## Si2H6* → SiH3SiH2* + H* on Ru(10-15) precovered with 5.9 Si/nm², 1.35 nm² surface supercell
harmonic transition-state theory on rev-vdW-DF2 results
remark: this method missed its lab check on clean surfaces' barriers; an adsorbate has partly split; an adsorbed state may be short-lived; it may split as it lands
base-10 logarithm of the forward reaction rate constant in s⁻¹ at 200 °C: 13.0
base-10 logarithm of the forward reaction rate constant in s⁻¹ at 300 °C: 13.1
base-10 logarithm of the forward reaction rate constant in s⁻¹ at 400 °C: 13.1

## ordered In0.25Al0.75As (#215), Ta interstitial defect, atomically ordered alloy, growth limit most favourable to defect formation, tantalum chemical potential of -0.49 eV measured from the element
r2SCAN with HSE06 band edges results
remark: a lower state may be missing; an unsure finite-size correction; not checked against measurements
defect formation energy ΔHD,q (q = +5, EF = EV): 2.66 eV
defect formation energy ΔHD,q (q = +4, EF = EV): 2.55 eV
defect formation energy ΔHD,q (q = +3, EF = EV): 2.23 eV

## β-Si3N4(0001) with 6.0 NH2 and 6.0 NH per nm², etch step (*N)2(*NH)Si(OH) + HF(g) + H2O(g) → (*N)2SiF(OH)···*NH2 + H2O(g) (HF adding across the Si-N back bond (to *NH), with H2O as the proton's relay), 1.50 nm² cell
HSE06-D3(BJ)//r2SCAN+rVV10 with a ωB97M-V cluster correction results
remark: not checked against measurements; a proton is already shared or passed in the adsorbed state
combined adsorption energy E_ads of both molecules in the pre-reaction complex (negative if favourable): -1.12 eV

## layered hexagonal AlN co-doped with 4.17 cat% In and 4.17 cat% La, held flat, fully relaxed Al44In2La2N48 supercell, one special quasi-random structure
r²SCAN results
remark: not checked against measurements
energy above the wurtzite phase: 283.3 meV per formula unit

## amorphous In-Ga-Zn-O (In:Ga:Zn = 1:4:1), Zn atom (bonded to 5 O at 1.94 to 2.48 Å), no defects, quench #4
r2SCAN with semicore states results
remark: such values missed their lab check; a learned potential made the glass
⁶⁷Zn NQCC (C_Q): 22.9 MHz

## gallium mononitride (GaN), Be interstitial defect complexed with a Zn-for-Ga substitution, minimum-energy configuration at every charge state
DD-r2SCAN results
remark: not checked against measurements
lowest of the three principal elastic dipole components, charge +1, Fermi level pinned to the VBM (positive = lattice dilation): 6.7 eV
P2 (principal elastic dipole components ordered P1 ≤ P2 ≤ P3, positive = expansive), q = +1, EF = E_VBM: 7.5 eV
most positive principal value of the elastic dipole tensor for charge state +1, Fermi level pinned at the VBM (positive for an expansive defect): 11.0 eV

## Re5 cluster on Ag(111), adsorbed without reacting with the surface
RPBE results
remark: the same calculation in r2SCAN+rVV10 missed its lab check; rests on an intact structure that is metastable against reacting with the surface; the flat form isn't level
relative energy of the upright or heaped isomer with respect to the flat-lying isomer: -1.03 eV

## a-In-Ga-O (cation ratio In:Ga = 2:1), O atom (bonded to 1 In and 2 Ga at 1.84 to 2.25 Å), no defects, quench #4
LAK on r2SCAN geometries results
remark: such values missed their lab check; a learned potential made the glass
NQCC C_Q for ¹⁷O: 4.49 MHz

## V_O near the SiO2/polar-face 4H-SiC interface (model 3), 5.3 Å into the amorphous SiO2 from interface 1, the Si face, (0001), of 4H-SiC against SiO2, at a site bonded to 2 Si, Fermi level at the VBM of 4H-SiC, against O2 molecules
r²SCAN results
remark: one site in one model; not converged with the cell's size; not checked against measurements
ΔHf (q = +2): 4.86 eV

## beta-gallia (#12), vacancy on the Ga sublattice complexed with a Ti-for-Ga substitution, charge +1, spin 1/2, on the Ga site with 4 O at a mean 1.84 Å and the Ga site with 4 O at a mean 1.84 Å, about C2 symmetry, nucleus: O with 4 Ga at 1.88 to 2.10 Å, 2.79 Å from the atom with the most spin, mean of 2 alike
r2SCAN on HSE06 geometries results
remark: the ground state is unsure; may be spin-contaminated; in a test radical the isotropic part was over 25% off the all-electron value
isotropic hyperfine interaction with the oxygen-17 nucleus: -3.96 MHz
axial component of the ¹⁷O hyperfine tensor, (A∥ − A_iso)/2: -5.19 MHz

## 4H-carborundum, F-for-C substitution complexed with a C-on-Si antisite, 4H polytype, charge +2, spin 1/2, on the hexagonal site of Si and the quasi-cubic site of C, about Cs symmetry, nucleus: C with 1 C at 1.57 Å and 3 Si at 1.92 to 1.97 Å, 1.57 Å from the atom with the most spin
r2SCAN on HSE06 geometries results
remark: in a test radical the isotropic part was over 25% off the all-electron value
isotropic ¹³C hyperfine coupling constant: -21.0 MHz
dipolar part of the ¹³C hyperfine interaction, (A∥ − A_iso)/2: -0.57 MHz

## diffusion of the pair of substitutional Mn and a vacancy on Si sites along the (131) twin boundary in C54 TiSi2, with a the shortest axis and c the longest
RPBE results
remark: not checked against measurements
migration energy barrier in the [10-1] direction: 1.29 eV
migration activation energy in-plane, at right angles to [10-1]: 1.81 eV
lowest activation energy for migration along the boundary minus that in the bulk: 0.55 eV
migration barrier in the easiest direction minus the bulk's, plus the segregation energy: -1.07 eV

## single Si vacancy on Pd-terminated Pd2Si(11-20) (Fe2P type), ideal bulk truncation, energetically most favorable termination
r²SCAN results
remark: not checked against measurements; its lowest form is Pd vacancy plus Pd on Si's site; this ideal face wouldn't be stable in equilibrium; the crystal distorts easily, so it may depend on the cell
E_f^eff at 300 °C (relative to stoichiometric bulk): 0.88 eV

## monoclinic HfO2 (P21/c), In on Hf's site next to Nb on Hf's site, net spin 0 μB at charge 0 and 1 μB at charge -1
HSE06 results
remark: such energies were too low in their lab check
classical (Franck-Condon) emission energy for radiative electron capture at charge 0: 0.78 eV
vertical defect-to-conduction-band transition energy, initial charge -1: 2.63 eV

## α-cristobalite SiO2(101) with a single-silanol density of 4.9 nm⁻², band of the Si-O stretch of OH bonded to Si (mixed with the motion of the slab's own bonds; one mode per cell) at the reacting site before the step O-HfBr3* + H2S → O-HfBr2(SH)* + HBr (earlier: HfBr4 binds at O-H and loses Br as HBr), 1.6 nm² supercell
PBEsol results
average length of the stretching bonds: 1.629 Å

## a-In-Ga-O (cation ratio In:Ga = 1:2), O atom (bonded to 3 Ga at 1.85 to 1.99 Å), no defects, quench #3
r2SCAN with semicore states results
remark: such values missed their lab check; a learned potential made the glass
NQCC C_Q for ¹⁷O: 4.54 MHz

## extra O atom at an interstitial site near the amorphous HfO2/amorphous InGa3Zn2O8 interface, in a-HfO2, 3.4 Å from interface 2, nearest neighbours 2 Hf + 1 O (q = +2) and 3 Hf (q = -2), EF at the top of the a-InGa3Zn2O8 valence band, vs. O2 molecules
HISS results
remark: one site in one model; the defect moves or rebonds away from this site; its depth differs with its charge; not checked against measurements
ΔHf (q = -1): 3.21 eV
ΔHf (q = -2): 4.96 eV

## reaction Mo((CH3)3CN)(N(CH3)2)2* → Mo((CH3)3CN)(N(CH3)2)* + N(CH3)2* on Mo/N-terminated β-Mo2N(001)
harmonic transition-state theory on optB88-vdW//rev-vdW-DF2 results
remark: the same calculation in rev-vdW-DF2 missed its lab check on barriers; the program warned about an electronic state; only an estimate, as no saddle converged
base-10 logarithm of the forward reaction rate constant in s⁻¹ at 200 °C: 8.4
base-10 logarithm of the forward reaction rate constant in s⁻¹ at 300 °C: 9.2
base-10 logarithm of the forward reaction rate constant in s⁻¹ at 400 °C: 9.7
log10(k_rev/s⁻¹) at 300 °C, per site at unit coverages: 7.6

## elemental silicon (Si), vanadium interstitial defect complexed with a substitutional Au atom, spin state with total moment 2 μB for defect charge 0 and 3 μB for defect charge -1
HSE06 results
remark: from an extrapolated curve; such barriers missed their lab check, and real ones can be far lower
classical barrier to electron trapping by the defect in charge state 0, from configuration-coordinate curves: 0.19 eV

## breaking of the Mo-O bond in a cluster model of MoO3, MoO2(OH)-OMoO2OH, on reaction with H3PO4 in the aqueous phase, 1 M etchant, 2 more waters treated explicitly, bond from the metal to the incoming group forms first
B3LYP-D4/C-PCM results
remark: this method missed its lab check; a lower path may exist; the metal has fewer neighbors than in many solids, so may react far more easily than its film; the metal may hold too few waters; ωB97M-V's barriers on metals are below measured ones; forms with a further bridge, which can be much lower, were left out
ΔG(lower → upper point) at T = 25 °C using the barrier-determining pair from ωB97M-V: 16.6 kJ mol⁻¹

## B in-diffusion at the Si-terminated (10-11) surface of hexagonal MoSi2, B areal density 1.4 nm⁻², from the energetically preferred site in the top 2.15 Å to that 2.15–4.3 Å below the surface
r2SCAN+rVV10 on rescaled rev-vdW-DF2 geometries results
remark: not checked against measurements; the saddle leads to a state with a displaced host atom; not the effective barrier, as the route passes a lower minimum that would trap the atom
energy of the saddle point relative to the starting site, without zero-point energy: 1.45 eV

## niobium(IV) carbide (NbC) (#225), vacancy-mediated migration of Zr, substitutional on the Nb site, paired with V_Nb
r²SCAN results
remark: this method missed its lab check
activation energy for diffusion with a frozen-in vacancy concentration: 4.99 eV

## Ni2Al3 (P-3m1), Mo on Ni's site, rich limits set by the pure elements or spontaneous vacancies, ignoring other compounds
RPBE on r2SCAN geometries results
remark: not checked against measurements
solution energy of Mo under Ni-rich conditions, relative to bulk Mo: 2.94 eV
solution energy of Mo under Al-rich conditions, relative to bulk Mo: 1.45 eV

## layered hexagonal (held flat) ZnO with Ge on 2.08% of the cation sites and compensating vacancies on 2.08% of the cation sites, stress-free, one quasi-random Zn46GeO48 cell
PBEsol results
remark: not checked against measurements
a-axis length: 3.412 Å
lattice constant c: 4.476 Å

## interstitial H near the interfaces of ZrO2 over SiO2 on Si(001), 0.7 Å into the amorphous SiO2 from interface 1, the upper (001) face of Si against SiO2, bonded to 2 Si at charge +1, bonded to 1 Zr at charge -1, Fermi level at the VBM of Si, against H2 molecules
HSE06 results
remark: one site in one model; its rebonding leaves an atom further out short of a bond; not checked against measurements
ΔHf (q = 0): 1.29 eV

## reaction Cu(hfac)(vtms)(g) + 5/2 H2(g) + 4 O2(g) → Cu(s) + vtms(g) + 5 CO2(g) + 6 HF(g), hfac: hexafluoroacetylacetonate, vtms: vinyltrimethylsilane, SiC5H12
CCSD(T) with measured sublimation enthalpies results
reaction enthalpy at 298 K: -20.32 eV

## amorphous In-Ga-Zn-O (In:Ga:Zn = 2:3:1), Ga atom (bonded to 4 O; 3.60 Å from the defect) at an O vacancy (charge 0; the missing O was bonded to 1 In and 2 Ga; nearest metals Ga at 1.6 Å, In at 1.7 Å, Ga at 2.8 Å, Ga at 3.2 Å and Ga at 3.6 Å)
r²SCAN results
remark: not checked against measurements; a learned potential made the glass; includes a lasting rearrangement of the glass; with the core hole its sign may differ
initial-state Ga 1s core-level shift (CLS) from the mean Ga binding energy in the defect-free film: 0.14 eV
Ga 1s binding energy shift in the initial-state approximation, relative to the same atom without the defect: -0.19 eV

## the reaction IrF6* → IrF5* + F* on Ir(211) precovered with 5.5 H per nm², 1.09 nm² cell
r2SCAN+rVV10//rev-vdW-DF2 results
remark: the same calculation in rev-vdW-DF2 missed its lab check on clean surfaces' barriers
activation energy (Ea) relative to the adsorbed reactant state: 0.14 eV
transition-state level on the energy profile, with the gas-phase reactant as zero: -2.40 eV

## aqueous Si-O scission with F⁻ as the etching species (Si(OSiH3)(OH)2-OSiH3 cluster for SiO2), with 2 extra explicit water molecules and 1 M etchant, via an associative route
ωB97M-V/C-PCM//B3LYP-D4 results
remark: this method missed its lab check; the change with temperature is unreliable
log10 of the Eyring rate constant per bond (s⁻¹) at 80 °C and 1 M etchant: 4.6

## Ru/o-Hf0.5Zr0.5O2/Ru stack in short circuit ((111)-oriented Pca2_1 film, (0001)-oriented metal), 6 cation planes, ordered alloy film, hcp Ru strained in-plane to the film, monodomain with abrupt interfaces, P from cubic fluorite, top electrode's first atomic layer swapped entirely for Ta, up-polarized (toward the top interface)
PBEsol on r2SCAN+rVV10 geometries results
remark: not checked against measurements; the film became distorted at an interface
top-interface electron barrier change from the unmodified interface: -0.73 eV

## amorphous In-Ga-Zn oxide (In:Ga:Zn = 1:3:2), Ga atom (bonded to 4 O; to 5 O without the defect; 2.97 Å from the defect) at interstitial H (charge -1; as H on metal; nearest metals Zn at 1.7 Å, Zn at 1.7 Å, Ga at 2.6 Å, Ga at 3.0 Å and Zn at 3.6 Å)
HSE06 on r2SCAN geometries results
remark: such values missed their lab check; a learned potential made the glass; usually not the lowest form at this charge
⁷¹Ga C_Q: -21.0 MHz

## freestanding Hf0.5Zr0.5O2 membrane with (101) faces and 12 cation layers, derived from the polar oIII polymorph (Pca2_1), polar c axis, layer-by-layer Hf/Zr ordering, OH⁻ and H⁺ adsorbed on the positive and negative faces respectively, each at 1 per 37 Å²
r2SCAN+rVV10 results
remark: not checked against measurements; the bare film is only metastable; sensitive to the arrangement of H
IP − IP_bare (each from the bulk valence band edge and averaged over both faces): -0.54 eV